Simulation summary

Within ωB97M-V//r²SCAN+rVV10, the reaction Sc* + F* + HBr(g) → ScBr* + HF(g) at a top Sc atom (originally bonded to 5 F) on ScF3(100) at its fivefold site (1.62 nm² cell) (remark: not checked against measurements) is found to have a reaction energy of the ligand's uptake of -0.09 eV.
Within RPBE-D3//r²SCAN+rVV10, SiH2I2 adsorbate on a free graphene layer (undissociated, 0.77 molecules/nm²) (remark: not checked against measurements) is found to have an adsorption energy (negative if bound) of -0.41 eV.
gaseous CoEt(CO)3 (name: tricarbonyl(ethyl)cobalt) was studied in ωB97M-V//ωB97X-D3(BJ) (remark: not checked against measurements; the double hybrid and the other functionals disagree), where its vertical ionization energy equals 7.57 eV, its adiabatic ionization energy equals 6.80 eV and its adiabatic electron affinity (the anion is rearranged) equals 1.22 eV.
Within ωB97X-D3(BJ), the gas-phase oxidative addition Ru(Me-amd)2(CO) + H2O → RuH(Me-amd)2(OH)(CO) (Me-amd: N,N'-dimethylacetamidinate) is found to have an activation entropy at 298 K and 1 bar (from separated reactants, singlet path) of -172.7 J/(mol K) and a zero-point contribution to the activation enthalpy (from separated reactants, singlet path) of 3.2 kJ/mol.
Mo(NH)Cl3_ads → MoCl3_ads + NH_ads on Mo2N(001) (β phase, Mo/N surface termination) was studied in r²SCAN+rVV10//rev-vdW-DF2 (remark: the same calculation in rev-vdW-DF2 missed its lab check; the program warned about an electronic state; a much lower path may exist), where its activation barrier from the adsorbed reactant equals 1.35 eV.
the Σ67 (337)[1-10] symmetric tilt grain boundary in fluorite NiSi2 was studied in r²SCAN (remark: a lower structure may exist; may depend on the cell's size), where its radius of the largest interstitial hole, to the nearest nucleus equals 2.61 Å.
the reaction CoCp2* + H* → Co(Cp)* + CpH* on Co/Si-terminated CoSi(100) was studied in RPBE//rev-vdW-DF2 (remark: this method puts whole depositions too far uphill), where its reaction energy (each species adsorbed separately) equals -1.29 eV.
the gas-phase reaction TeMe(NiPr2) → TeMe + NiPr2 was studied in PBE0-D3(BJ), where its Te-N distance to the leaving ligand in the reactant equals 2.018 Å, its total Wiberg-Mayer bond order to the leaving ligand equals 0.90, its relaxed force constant of the bond that breaks equals 247 N/m, its Bader charge on the leaving ligand in the reactant equals -0.44 e and its electronic dissociation energy to unrelaxed fragments equals 217 kJ/mol.
Within ωB97M-V//ωB97X-D3(BJ), gaseous Te(OEt)2 (name: diethoxotellurium) (remark: not checked against measurements) is found to have a vertical ionization energy of 8.15 eV, an adiabatic ionization energy of 7.77 eV, an adiabatic electron affinity of 1.17 eV and an anion vertical detachment energy of 2.88 eV.
Within B2GP-PLYP-D3(BJ)//ωB97X-D3(BJ), the gas-phase dissociative ionization e⁻ + Si(NMe2)3(OEt) → Si(NMe2)2(OEt)⁺ + NMe2 + 2 e⁻ (remark: not checked against measurements) is found to have a thermochemical threshold energy at 0 K of 9.40 eV.
Within r²SCAN, C at a Σ3(110) twist GB in bcc Mo (areal solute density 1/0.84 nm⁻²) (remark: only its sign was checked against measurements) is found to have a Rice-Wang change in the work of separation per solute atom (negative if embrittling) (solute at its most stable site on either fracture surface) of -0.43 eV and a change in the work of separation per area (solute at its most stable site on either fracture surface) of -0.08 J/m².
a threefold-coordinated Si site (two Si neighbors, one O neighbor) with F added to its dangling bond near the Al2O3/Si(001) boundary (at a depth of 0.6 Å in Si, measured from interface 1 between its upper (001) face and Al2O3) was studied in HSE (remark: one site in one model; the site was built around H, so may be tight; a lower structure may be missing; not checked against measurements), where its binding energy (positive if bound) relative to a free F atom (charge 0 before and after) equals 5.76 eV, its binding energy (positive if bound) relative to a free F atom (Fermi level at the VBM of Si) equals 5.18 eV, its binding energy (positive if bound) relative to a free F atom (Fermi level at mid-gap of Si) equals 5.75 eV and its binding energy (positive if bound) relative to a free F atom (Fermi level at the CBM of Si) equals 5.58 eV.
gaseous Ru(CO)4(thf)⁺ (doublet, cation of: tetracarbonyl(tetrahydrofuran)ruthenium) was studied in ωB97X-D3(BJ), where its Hirshfeld charge on the Ru atom equals 0.33 e, its least positive Hirshfeld charge on one carbonyl ligand equals 0.07 e, its most positive Hirshfeld charge on one carbonyl ligand equals 0.11 e, its Hirshfeld charge on the tetrahydrofuran ligand equals 0.31 e, its Hirshfeld spin population on the Ru atom equals 0.68 and its lowest Hirshfeld spin population on one carbonyl ligand equals 0.06.
The reaction O-H* + ZrCl4 → O-ZrCl3* + HCl (first ligand exchange) on OH-covered a-HfO2 with 6.7 OH nm⁻² (cell cross-section 1.19 nm² parallel to the surface) was studied in r²SCAN+rVV10 (remark: one patch of a glass that a learned potential made), where its zero-point correction to the adsorption energy before reaction equals 0.02 eV and its zero-point correction to the reaction energy (from the separated reactants to the separated products) equals -0.12 eV.
Within rev-vdW-DF2, the surface dissociation step CH3N(CH3)CH2CN(CH2)CH3* + * → CH3N(CH3)CH2CN(CH)CH3* + H* on Al/Co-terminated CoAl(110) is found to have a C-H distance in the transition state (breaking bond) of 1.59 Å, a magnitude of the transition state's imaginary frequency (rigid slab) of 769 cm-1, a net Bader charge on the adsorbate in the transition state of -0.97 e and a zero-point correction to the forward barrier of -0.14 eV.
Within optB88-vdW//rev-vdW-DF2, the reaction AlCpCl2* → AlCpCl* + Cl* on Al/Sc-terminated Al3Sc(111) (remark: this method puts whole depositions too far uphill) is found to have a reaction energy (each species adsorbed separately) of -0.09 eV.